a BaGeOsO6(11-20) slab [P312, No. 149] (film thickness 10.3 Å) was studied in HSE06, where its conduction band minimum below the vacuum level equals 4.58 eV.

a Cs2LiIrBr6(11-20) slab [P-3m1, No. 164] (film thickness 11.2 Å) was studied in HSE06, where its valence band maximum below the vacuum level equals 6.09 eV.